Q: What does DFT-LDA give for a neutral C interstitial in Sr3Ca4Zn (space group P4/mmm) (32-atom cell)?
A: The density of electronic states g(E) within roughly 0.4 eV on either side of the Fermi level is 1.031 states/eV per atom.

Task: estimate the r2SCAN+rVV10 result for Pt at the Ni position (PtNi) (site 3 of 3) in Mo1 Ni5 (space group Cmmm, #65) (1 in every 30 substituted).
Answer: density of electronic states g(E) within roughly 0.4 eV on either side of the Fermi level 1.022 states/eV per atom

Task: estimate the r2SCAN+D3(BJ)-ATM result for Al at the Si position (AlSi) (4-fold site) in Ru1 Si3 Sr1 (space group I4mm, #107) (1 in every 27 substituted).
Answer: density of electronic states g(E) within roughly 0.4 eV on either side of the Fermi level 0.469 states/eV per atom

Task: estimate the HSE12s result for Cd at the Ge position (Cd_Ge) in A15 V₃Ge (1 in every 8 substituted).
Answer: density of electronic states g(E) within roughly 0.4 eV on either side of the Fermi level 0.783 states/eV per atom

Q: What does r2SCAN meta-GGA give for Lu substituting for U (18-fold site) in UCo4B (space group P6/mmm) (1 in 6) (remark: doubtful)?
A: The density of electronic states g(E) within roughly 0.4 eV on either side of the Fermi level is 0.928 states/eV per atom, the DOS spin polarization near EF is -58.17 %, the net magnetic moment of the simulation cell (spin only) is 10.87 μ_B and the maximum local spin moment is 2.244 μ_B.

Q: What does GGA-PBEsol give for Mg at the Al position (MgAl) in Zr₃AlC₂ MAX phase (space group P6₃/mmc, #194) (1 in every 6 substituted)?
A: The density of electronic states g(E) within roughly 0.4 eV on either side of the Fermi level is 0.381 states/eV per atom.

Task: estimate the GGA-PBEsol result for B3 Ti2 (space group Cmcm, #63).
Answer: density of electronic states g(E) within roughly 0.4 eV on either side of the Fermi level 0.352 states/eV per atom

Task: estimate the vdW-DF2 result for Co5 Cu1 Ti6 (space group Immm, #71).
Answer: density of electronic states g(E) within roughly 0.4 eV on either side of the Fermi level 1.184 states/eV per atom, DOS spin polarization near EF 16.00 % and maximum local spin moment 0.806 μ_B

Q: What does DFT-LDA give for TaTiPtAl3 (space group P63mc)?
A: The density of electronic states g(E) within roughly 0.4 eV on either side of the Fermi level is 0.704 states/eV per atom.

Q: What does GGA-PBEsol give for a neutral Mg-on-Ru antisite (MgRu) in Mg2 Ru1 Sn1 (space group P6₃/mmc, #194) (32-atom supercell) (remark: doubtful: the average over energy may be far from the value at the Fermi level itself, and can even change the other way)?
A: The density of electronic states g(E) within roughly 0.4 eV on either side of the Fermi level is 0.532 states/eV per atom.

Task: estimate the PBEsol+D3(BJ) result for Ag3 Ba1 In4 (space group P4/mmm, #123).
Answer: density of electronic states g(E) within roughly 0.4 eV on either side of the Fermi level 0.444 states/eV per atom

Q: What does r2SCAN+rVV10 give for Zn at the Cu position (ZnCu) in Cu1 Hf4 Ir3 (space group Pmm2, #25) (1 in every 4 substituted)?
A: The density of electronic states g(E) within roughly 0.4 eV on either side of the Fermi level is 0.574 states/eV per atom.

Task: estimate the GAM result for In3 Pd12 Sn1 (space group P4/mmm, #123).
Answer: density of electronic states g(E) within roughly 0.4 eV on either side of the Fermi level 0.684 states/eV per atom

Task: estimate the vdW-DF-cx result for the neutral Rh vacancy (VRh) in Rh3 Ru1 (space group Pm3̄m, #221) (32-atom supercell).
Answer: density of electronic states g(E) within roughly 0.4 eV on either side of the Fermi level 1.293 states/eV per atom

Task: estimate the HSE06 hybrid DFT result for N2 Pb1 Si1 Ti4 (space group P2/m, #10) (remark: doubtful: the cells may differ in a second way, such as a distortion that only some of them made, so their differences needn't come from the stated change).
Answer: density of electronic states g(E) within roughly 0.4 eV on either side of the Fermi level 0.368 states/eV per atom and ΔH_mix relative to Ti₂PbN (R3̄m) and Ti₂SiN (R3̄m) 38.49 meV per atom

Q: What does r2SCAN+SOC give for Te at the S position (TeS) (site 3 of 3) in S5 Se1 Ta2 W1 (space group Cm, #8) (1 in every 20 substituted)?
A: The density of electronic states g(E) within roughly 0.4 eV on either side of the Fermi level is 0.474 states/eV per atom.

Task: estimate the vdW-DF-C09 result for MgAg3 (space group C2/m).
Answer: density of electronic states g(E) within roughly 0.4 eV on either side of the Fermi level 0.259 states/eV per atom

Q: What does optB88-vdW give for Br at the Se position (BrSe) (site 3 of 5) in Nb1 Se5 Te3 W3 (space group P3m1, #156) (1 in every 15 substituted)?
A: The density of electronic states g(E) within roughly 0.4 eV on either side of the Fermi level is 0.422 states/eV per atom.

Task: estimate the r2SCAN+SOC result for Ta substituting for Zr in L12 ZrAl3 (space group Pm-3m) (1 in 8).
Answer: density of electronic states g(E) within roughly 0.4 eV on either side of the Fermi level 0.425 states/eV per atom

Q: What does GGA-PBEsol give for Cl at the O position (ClO) (next to 2 Cu) in dicalcium cuprate (space group Immm, #71) (1 in every 15 substituted)?
A: The density of electronic states g(E) within roughly 0.4 eV on either side of the Fermi level is 0.156 states/eV per atom.

Q: What does HSE06 hybrid DFT give for Fe3 Ni1 Ti4 (space group Pmmm, #47)?
A: The density of electronic states g(E) within roughly 0.4 eV on either side of the Fermi level is 0.492 states/eV per atom.

Task: estimate the GGA-PBEsol result for Ge1 In2 Pd5 (space group Pbam, #55).
Answer: density of electronic states g(E) within roughly 0.4 eV on either side of the Fermi level 0.365 states/eV per atom

Q: What does MVS give for Cr1 N2 W1 (space group Cm, #8)?
A: The density of electronic states g(E) within roughly 0.4 eV on either side of the Fermi level is 0.364 states/eV per atom and the maximum local spin moment is 3.089 μ_B.

Task: estimate the rev-vdW-DF2 result for Ba1 Ca1 (space group R3̄m, #166).
Answer: density of electronic states g(E) within roughly 0.4 eV on either side of the Fermi level 1.355 states/eV per atom